Computed values

At the r²SCAN+rVV10 level, Tl18VO4(PO4)5 [P3] shows a magnetization M of 0.0 μB/atom.

At the DFT (r2SCAN) level, ordered AuGa0.5Al1.5 [I-42d, no. 122] shows a width of the energy window where the principal components of Re ε differ in sign of 0.00 eV, a C* (CIE L*C*h) of 28, a lightness L* of 66, a CIE a* of 27, a CIE b* of -10 and a lowest plasma energy ħω_p over all polarisations of 7.42 eV.